Simulation summary

| crystal | system | theory | remark | passivation reaction energy (negative if exothermic) exchanging atoms with α-rhombohedral B and Si (Fermi level at mid-gap of Si0.75Ge0.25) [eV] |
|---|---|---|---|---|
| Si dangling bond (backed by one Ge, one O and one Si) with B in place of the Si near the interface of HfO2/SiO2 on Si0.75Ge0.25(001) strained to Si | depth 0.6 Å in Si₀.₇₅Ge₀.₂₅ from interface 1, upper Si₀.₇₅Ge₀.₂₅(001)/SiO₂ interface | hybrid DFT (HSE06) | one site in one model; not checked against measurements | -0.41 |